An atomically thin sheet of ordered In₀.₅Ga₀.₅S₀.₅Te₀.₅ was studied in DFT (PBEsol) (remark: doubtful), where its valence band maximum below the vacuum level equals 5.25 eV.

An atomically thin sheet of ordered WS₁.₅Se₀.₅ (No. 6) (1 layer thick) was studied in HSE06@PBE (remark: doubtful), where its valence band maximum below the vacuum level equals 5.92 eV.

A (001) slab of scheelite-type ZrGeO₄ (7.9 Å slab) was studied in vdW-DF-cx, where its valence band maximum below the vacuum level equals 7.37 eV.

Within PBE0@PBE, the (010) surface of Ge5Si (Imm2) (18.2 Å film, hydrogen-capped) is found to have a valence band maximum below the vacuum level of 4.90 eV.

A (100) slab of ZnSnN₂ (No. 29) (11.8 Å slab) was studied in DFT (PBE), where its valence band maximum below the vacuum level equals 5.00 eV.

A (010) slab of InGaS₂Te (No. 44) (7.5 Å slab) was studied in DFT (r2SCAN), where its valence band maximum below the vacuum level equals 5.38 eV.

A (112̄0) slab of Li₂SbNbO₆ (No. 148) (10.3 Å slab) was studied in DFT (PBEsol), where its valence band maximum below the vacuum level equals 7.23 eV.

Within HSE06@PBE, a (010) slab of GeSi₂N₄ (No. 11) (7.4 Å slab) is found to have a valence band maximum below the vacuum level of 6.73 eV.

A (110) slab of B3 ZnO (8.2 Å slab) was studied in PBE+D3(BJ)+U, where its valence band maximum below the vacuum level equals 6.27 eV. Experiment gives ZnO (P63mc) an ionisation energy of 7.7 eV (hole-blocking layer, quoted as HOMO level).

Within DFT (PBE), a (101̄1) slab of CaZn₂Sb₂ (No. 164) (3.5 Å slab) is found to have a valence band maximum below the vacuum level of 4.30 eV.

An atomically thin sheet of WSSe (No. 160) (N = 4 layers) was studied in DFT (r2SCAN) (remark: doubtful), where its valence band maximum below the vacuum level equals 3.37 eV.

The (010) surface of InGaAsP (Pmc21) (14.3 Å film) was studied in HSE06@PBE, where its valence band maximum below the vacuum level equals 5.19 eV.

Within HSE06@PBE, a sheet of MgPb3I8 (P2/m) (2 layers) is found to have a valence band maximum below the vacuum level of 6.51 eV.

A sheet of ZrMo2O8 (P-3m1) (1 layer) was studied in vdW-DF-cx, where its valence band maximum below the vacuum level equals 8.87 eV.

Within r2SCAN+D3(BJ), an atomically thin sheet of WSTe (No. 160) (N = 2 layers) (remark: doubtful) is found to have a valence band maximum below the vacuum level of 3.12 eV.

Within PBE+D3(BJ), a sheet of CdZnCl4 (C2/m) (1 layer) is found to have a valence band maximum below the vacuum level of 7.83 eV.

A sheet of GaS was studied in hybrid DFT (HSE06), where its valence band maximum below the vacuum level equals 6.72 eV.

Within DFT (LDA), a (100) slab of ordered Ge₀.₂Si₀.₈ (No. 12) (film thickness: 16.9 Å, termination: H) is found to have a valence band maximum below the vacuum level of 4.67 eV.

Within DFT (PBEsol), a (101̄0) slab of Na₂MgSn (No. 194) (4.3 Å slab) is found to have a valence band maximum below the vacuum level of 2.65 eV.

Within DFT (r2SCAN), a (110) slab of TlAs (No. 216) (9.0 Å slab) is found to have a valence band maximum below the vacuum level of 4.88 eV.

Within hybrid DFT (HSE06), the (11-20) surface of wurtzite MgTe (P63mc) (11.5 Å film) is found to have a valence band maximum below the vacuum level of 6.39 eV.

A (112̄0) slab of ordered Si₀.₅Ge₀.₅ (No. 156) (film thickness: 4.0 Å, termination: H) was studied in DFT (LDA), where its valence band maximum below the vacuum level equals 5.10 eV.

A (100) slab of ordered Sn₀.₅Si₀.₅O₂ (No. 82) (10.5 Å slab) was studied in DFT (PBEsol), where its valence band maximum below the vacuum level equals 8.00 eV.

The (100) surface of Si2CN4 (Aea2) (8.3 Å film) was studied in DFT (LDA), where its valence band maximum below the vacuum level equals 6.80 eV.